DFT results

## reconstructed clean monoclinic HfO2(001) after O → 2 F replacement at a density of 2.8 per nm², recoil ejection of Hf from the surface, kick along the outward normal to the Hf atom, which has 4 Hf-O and 2 Hf-F bonds to the surface and lies 1.21 Å below the highest atom, 1.06 nm² cell at 0 K, one trajectory after a recoil of 17.24 eV, the departing fragment being the kicked atoms with any ligands that hung on them, less any that have broken away
r2SCAN molecular dynamics results
kinetic energy of the departing fragment along the normal (at 13.74 fs): 14.63 eV
kinetic energy of the departing fragment along the normal (at 25.52 fs): 11.81 eV
kinetic energy of the departing fragment along the normal (at 41.54 fs): 8.58 eV
kinetic energy of the departing fragment along the normal (at 58.96 fs): 6.00 eV
kinetic energy of the departing fragment along the normal (at 79.94 fs): 3.45 eV
kinetic energy of the departing fragment along the normal (at 109.33 fs): 2.76 eV